crystal & system & theory & mean Z* of Al [e] & mean Z* of Hf [e] & mean Z* of P [e] & mean Z* of O [e] \\
\hline
monoclinic (P21/c) HfO2 with Al on 9.38% of the cation sites and P on 9.38% of the cation sites & stress-free, one quasi-random Hf26Al3P3O64 cell & r2SCAN+rVV10 & 3.31 & 5.06 & 4.07 & -2.40 \\